Calculated properties

Q: What does r2SCAN give for sodium sulfate-II?
A: The net moment is 0.00 μB/atom.

Task: estimate the r2SCAN result for γ2-Mn5Al8 (R3m).
Answer: net moment 0.28 μB/atom

Q: What does r2SCAN give for TiAs<sub>12</sub>O<sub>20</sub> (I23, no. 197)?
A: The net moment is 0.00 μB/atom.

Task: estimate the r2SCAN result for dolomite CaMg(CO3)2 (R-3).
Answer: net moment 0.00 μB/atom

Task: estimate the r2SCAN result for CaSi<sub>6</sub>N<sub>8</sub> (Imm2, no. 44).
Answer: net moment 0.00 μB/atom

Task: estimate the r2SCAN+rVV10 result for Ge<sub>3</sub>As<sub>2</sub>Se<sub>6</sub> (R-3m, no. 166).
Answer: net moment 0.00 μB/atom

Task: estimate the r2SCAN result for Ca<sub>2</sub>Mn<sub>3</sub>O<sub>8</sub> (C2/m, no. 12).
Answer: net moment 0.00 μB/atom

Q: What does HSE06 give for LiNbO2 (P63/mmc)?
A: The net moment is 0.00 μB/atom.